Computed values

compound, space group, case, experiment, method, remark, result
AlTaO4 (aluminum tantalate), "P-4m2, No. 115", -, -, DFT-PBE, doubtful, hole mass (harmonic mean over directions) 1.019 m_e
melilite-type Ge2MgO7Sr2, -, -, -, DFT-PBEsol, doubtful, hole mass (harmonic mean over directions) 5.644 m_e
Al2Ga3InN6, "P3m1, No. 156", -1.2% biaxial strain parallel to (0001), -, DFT-PBE, -, "hole mass (harmonic mean over directions) 0.596 m_e; energy relative to the unstrained cell 4.177 meV/atom; mean in-plane stress, positive in tension -4.573 GPa"
monoclinic WO3, P21/c, +1% uniaxial strain along [100], -, DFT-PBE, doubtful, hole mass (harmonic mean over directions) 1.665 m_e
C6Si5Sn, "P3m1, No. 156", pressurized to 6 GPa, -, DFT-r2SCAN, -, hole mass (harmonic mean over directions) 0.609 m_e
HfO9Pb3Ti2, "P4/mmm, No. 123", -, -, AM05, doubtful, hole mass (harmonic mean over directions) 1.642 m_e
AlInN6Sc4, "C2/m, No. 12", -, -, DFT-PBEsol, -, hole mass (harmonic mean over directions) 0.488 m_e
NaCuH2O2, C2, -, -, DFT-r2SCAN, doubtful, hole mass (harmonic mean over directions) 2.561 m_e
cubic calcium fluoride, -, shear strain of +4.5% between the [001] and [110] directions, -, DFT-PBEsol, doubtful, hole mass (harmonic mean over directions) 1.909 m_e
RbLaPdO3, Imm2, -, -, DFT-PBEsol, doubtful, hole mass (harmonic mean over directions) 1.881 m_e
titanium dioxide(B), -, -, "TiO2 (anatase, I41/amd): hole mass 0.8 m_e (298 K)", PBEsol+U, -, hole mass (harmonic mean over directions) 3.550 m_e
MgS2Sn, -, two-dimensional (2D) nanosheet, -, DFT-PBE, -, hole mass (harmonic mean over directions) 1.509 m_e
NaLaTi2O6, Amm2, -, -, DFT-r2SCAN, doubtful, hole mass (harmonic mean over directions) 1.291 m_e
CaCrO4, I41/amd, -, -, mBJ, doubtful, hole mass (harmonic mean over directions) 6.223 m_e
BaO6SrZr2, "P4/mmm, No. 123", -, -, DFT (LDA), doubtful, hole mass (harmonic mean over directions) 1.183 m_e
Hf3TiS8, P2/m, -, -, PBE+D3(BJ), -, hole mass (harmonic mean over directions) 0.593 m_e; shear modulus (Hill average) 29.97 GPa; Young's modulus (Hill average) 72.48 GPa; Poisson's ratio (Hill average) 0.209